Simulation summary

hafnium titanium iron antimonide HfTiFe3Sb2 [#8], R3m order
functional: MACE-MPA-0 (machine-learned potential)
volume: 15.6 Å³ per atom

NiSiP2 [P-4m2], +0.5% biaxial strain in the (001) plane
functional: DFT (r2SCAN)
theoretical band gap: 0.00 eV